First-principles data

When the (100) face of CsO3Cl (#31) (film 16.4 angstroms in thickness) is calculated with DFT-r2SCAN, the conduction band minimum below the vacuum level is 0.81 eV.